Simulation summary

monoclinic Zr<sub>2</sub>I<sub>4</sub>BrCl (space group #6) by r2SCAN+D3(BJ) -> formation energy referenced to the Amm2 phases of ZrI<sub>2</sub>Cl and ZrI<sub>2</sub>Br 0.197 meV per atom